[r²SCAN with HSE06 band edges] 4H-zinc monosulfide, Hᵢ: (+1/-1) thermodynamic transition level above the valence band edge = 2.16 eV, (+1/-1) thermodynamic transition level below the conduction band edge = 1.24 eV